Crystal & Symmetry & System & Method & Remark & Result & expt. \\
\hline
GeSiO4 & C2221 & N substituting for O (site 1 of 2), 1 in 16 & LDA & - & total magnetic moment per cell 1 Bohr magnetons; maximum local spin moment 0.545 Bohr magnetons & - \\
chromium disilicide (CrSi$_2$) & I4/mmm, tetragonal & (110)-oriented surface, 10.9 Å thick layer & r2SCAN & doubtful & N(E) within ~0.2 eV of E$_F$ 0.531 states/eV per atom & - \\
wurtzite GaAs & P63mc & (10-10) surface, 13.9 Å film & PBEsol & - & mean nearest-neighbor separation 2.439 Å; separation of the film's two opposite outermost atomic planes 12.11 Å; shortest interatomic contact 2.376 Å & - \\
iron monoaluminide (FeAl) & Pm$\bar{3}$m, cubic & Si at the Al position, sublattice concentration 1/16 & PBEsol & doubtful: it includes the strain energy of another functional's geometry & substitution energy E$_{sub}$ -0.9 eV & - \\
ordered Al$_{0.5}$Ga$_{0.5}$As & P$\bar{4}$m2, tetragonal & - & PET-OMAD-S (machine-learned potential) & - & cell volume per atom 23 A^3/atom & - \\
sodium bismuth sulfide (NaBiS$_2$) & Fdd2, orthorhombic & (100)-oriented surface, 9.9 Å thick layer & r2SCAN & - & electron affinity (EA) 3.8 eV & - \\
Al$_2$Ga & C2/m, monoclinic & (100)-oriented surface, 14.1 Å thick layer & PBEsol & doubtful & N(E) within ~0.2 eV of E$_F$ 0.368 states/eV per atom & - \\
Co$_2$NiSi$_6$ & I4/mmm, tetragonal & - & PBE & - & cell volume per atom 13 A^3/atom & - \\
La$_4$MgOS$_6$ & P6$_3$mc, hexagonal & - & PBE & - & unit-cell parameter a 9.551 Å; lattice constant c 6.841 Å & - \\
rutile vanadium dioxide & - & (100)-oriented surface, 6.8 Å thick layer & LDA & - & mean nearest-neighbor separation 1.800 Å; separation of the film's two opposite outermost atomic planes 6.476 Å; shortest interatomic contact 1.755 Å & - \\
zirconium oxide (ZrO$_2$) & Pca2$_1$, orthorhombic & (100)-oriented surface, 5.3 Å thick layer & PBEsol & - & computed VBM–CBM gap 3.7 eV & bulk ZrO2 (phase not stated): band gap 5.7 eV (approximate) \\
Al$_2$GaInSeTe$_3$ & Immm, orthorhombic & (010)-oriented surface, 11.7 Å thick layer & LDA & - & workfunction 4.5 eV & - \\